Calculated properties

We ran HSE06-D3(BJ)//r2SCAN+rVV10 with a CCSD(T) cluster correction on the etch step (*O)SiF3 + H2(g) → *OH + SiHF3(g) (H2 breaking the last Si-O back bond; once the site has reacted with 2 HF) on α-cristobalite SiO2(101) with 4.9 single silanols per nm² (1.63 nm² cell) (remark: not checked against measurements) and found that its E_ads = E(surface + reactant) − E(surface) − E(reactant) is -0.08 eV, its ΔE (separated reactants → separated products) is 1.24 eV, its energy of reaction from infinitely separated reactants to surface-bound products prior to desorption is 1.00 eV and its energy required to desorb the volatile reaction product is 0.23 eV.
We ran RPBE//r2SCAN+rVV10 on the reaction SiCl2(g) + Cl* → SiCl3* (insertion in a surface bond) at a surface Si atom on Cl-terminated Si(001)-(2×1) under +3.0% in-plane strain (2.51 nm² slab cell) (remark: not checked against measurements) and found that its adsorption energy before reaction, E(adsorbed) − E(separated) is 0.15 eV and its reaction energy relative to the separated reactants is -0.50 eV.